Fm-3m Au(100) on I4/mmm Ca4Bi2O(001); r2SCAN+rVV10; minimum atom–atom distance between film and substrate 2.74 Å; interfacial dipole energy 1.87 eV
Sc2Te3(001)/trigonal SiO2(01-11) interface; r2SCAN+rVV10; minimum atom–atom distance between film and substrate 1.90 Å
Pm-3n W(100) on P-1 HfZrO4(001) [baddeleyite (001)]; r2SCAN+rVV10; minimum atom–atom distance between film and substrate 2.00 Å; interfacial dipole energy 0.555 eV
Mo(100)/Na4OI2(001) interface; r2SCAN+rVV10; minimum atom–atom distance between film and substrate 2.99 Å; interfacial dipole energy 1.53 eV